Calculated properties

## Sc3C2 in R-3m
r²SCAN+D4 results
Wulff shape elongation: 1
flatness of the Wulff construction: 2.09
fraction of the Wulff shape covered by the predominant {hkl} family: 34 %
mean specific surface energy of the Wulff polyhedron: 1.20 J m⁻²
ΔEf (5 nm particle): -0.421 eV/atom

## γ-trigermanium tetranitride in Fd-3m
the study of doping limits (r²SCAN, against HSE06's band edges) results
n-type doping limit below the CBM: -0.28 eV
p-type doping limit relative to the valence band maximum: 0.59 eV
lower of the two doping limits, each measured into the gap from its band edge: -0.28 eV

## α-bismuth orthotantalate, titanium on the bismuth site
r²SCAN, against HSE06's band edges results
EC − ED: 1.35 eV
acceptor level above the VBM: 3.84 eV
min(ET − EV, EC − ET) for the deepest defect level: 1.35 eV

## ditantalum silicide (Ta2Si) in I4/mcm
r²SCAN with the RPA's correction results
RPA-corrected mean E_vac for a set of vacancies: 2.84 eV

## RaTiO3 (10-10) in R3m
band alignment in G0W0 (on r²SCAN's bands) results
remark: from the mean of two faces 0.5 eV apart
G0W0 ionization potential: 6.84 eV
depth of the G0W0 conduction band minimum below the vacuum level at the most stable surface: 2.23 eV

## monoclinic lanthanum monosilicate
r²SCAN+rVV10 results
volume: 14 A^3/atom

## CaNiAl4 in Cmcm
r²SCAN, from the Fermi surface results
average plasma frequency: 5.23 eV

## Th3Pd2Si4 (310) in C2/m
r2SCAN meta-GGA results
work function φ: 3.5 eV

## Tl2PdBr4 in P4/mmm
r²SCAN+rVV10 results
mass per unit volume: 5.95 g cm⁻³
formation energy ΔEcp relative to the most competing phases: 11 meV atom⁻¹
cohesive energy per atom: 2.87 eV/atom

## CuBe2GaTe4 in I-42m
r²SCAN+rVV10 results
Wulff shape elongation: 1.02
flatness of the Wulff construction: 1
fraction of the Wulff shape covered by the predominant {hkl} family: 65 %
mean specific surface energy of the Wulff polyhedron: 0.54 J m⁻²
ΔEf (5 nm particle): -0.263 eV/atom
sphericity Ψ of the equilibrium particle shape: 0.91

## KNa3Ga4Te6 in C2/m
HSE06 hybrid DFT results
calculated band gap Eg: 1.8 eV

## dicalcium germanate (Ca2GeO4) in Pbam
r²SCAN+rVV10 results
bulk modulus K: 147 GPa

## HfTaAl6 in P4/mmm
r2SCAN meta-GGA results
net magnetization: 0.0 μB per atom

## ThOs2SiC in Cmcm
r²SCAN+rVV10 results
enthalpy of formation: -0.6 eV/atom

## Zr3SnO8 (111) in P-43m
r2SCAN meta-GGA results
remark: with the H2O and NH3 split
E_ads(H2O) − E_ads(NH3) on a metal or metalloid ion: -0.27 eV

## CsTl3Bi2 in Cmmm
r²SCAN+rVV10 results
volume: 37 A^3/atom

## Y3BiS6 in P2_1/m
a fit to the RPA's screening (on r²SCAN's bands) results
inverse screening length: 1.27 Å⁻¹

## Sr2InGe3 (211) in Pnma
r2SCAN meta-GGA results
surface formation energy: 0.7 J m⁻²

## Mg3Au4Zn in Im-3m
r2SCAN meta-GGA results
mass per unit volume: 11.34 g cm⁻³
formation energy ΔEcp relative to the most competing phases: 9 meV atom⁻¹
cohesive energy per atom: 3.05 eV/atom
DOS(EF): 0.26 per eV per atom

## Ba8Sr8Ca7MgMo8O48 in F-43m
r2SCAN meta-GGA results
net magnetization: 0.0 μB per atom

## ThHf4N6 in Cmcm, neutral N vacancy, N-rich
r2SCAN meta-GGA results
formation energy: 3.5 eV

## Mn2CoPb3 in Cmmm
r2SCAN meta-GGA results
enthalpy of formation: 0.2 eV/atom

## CdAu2SiSe2S2 (201) in C2
band alignment in G0W0 (on r²SCAN's bands) results
remark: from the mean of two faces 0.4 eV apart
G0W0 ionization potential: 7.14 eV
depth of the G0W0 conduction band minimum below the vacuum level at the most stable surface: 4.21 eV

## Ag2SnTe2S (100) in Cmc2_1
r2SCAN meta-GGA results
surface formation energy: 0.1 J m⁻²